First-principles data

rhombohedral AuSbO2 (R-3m) by PET-OMat-S (machine-learned potential) -> bulk modulus B0 93 GPa